Calculated properties

Zr2Fe2Al (Immm, No. 71) (-3% [100] uniaxial strain) was studied in DFT-r2SCAN, where its cell length a equals 3.957 angstrom, its b-axis lattice constant equals 5.193 angstrom, its unit-cell edge length c equals 7.779 angstrom, its density equals 6.672 g cm⁻³, its mean nearest-neighbour distance equals 2.439 angstrom and its minimum first-shell distance around Al equals 2.506 angstrom.